{"compound": "TiNbSbO₆", "space_group": "P1̄", "method": "HSE06, with a core hole and no reference", "mean O 1s binding energy with a core hole in HSE06 [eV]": 527.34}
{"compound": "LiNbO3-type ZnSnO₃", "space_group": "R3c", "method": "HSE06, with a core hole and no reference", "mean O 1s binding energy with a core hole in HSE06 [eV]": 526.72}
{"compound": "La3BiO7", "space_group": "Cmcm", "method": "HSE06, with a core hole and no reference", "mean O 1s binding energy with a core hole in HSE06 [eV]": 526.28}